When the Nb-Mo-Co-Ru compound Nb6Mo4CoRu (I4/mmm, no. 139) is calculated with HSE06, the electronic DOS in a window of about ±0.4 eV centered on the Fermi energy is 0.574 states/eV per atom, the electron spin polarization in an energy window around E_F is 10.81 %, the maximum atom-resolved spin moment is 1.881 μ_B and the mixing enthalpy with respect to P4/mmm Nb3Mo2Co and P4/mmm Nb3Mo2Ru is -84.78 meV per atom.
We ran CHGNet 0.3.0 (machine-learned potential) on cubic perovskite BaOsO3 (external pressure of 8 GPa) (remark: without LO-TO splitting) and found that its highest Γ-point phonon frequency is 560 cm-1.
We ran HSE06 on RuCu2Ti (F-43m) and found that its electronic DOS in a window of about ±0.2 eV centered on the Fermi energy is 0.209 states/eV per atom and its mean Fermi velocity ⟨v_F⟩ is 4.928 10⁵ m/s.
When Ba2SrPbSe4 (barium strontium lead selenide) (P2/m, no. 10) ((001)-plane biaxial strain: +2.25%) is calculated with GW (G₀W₀@HSE06), the calculated direct gap E_g,dir is 3.253 eV.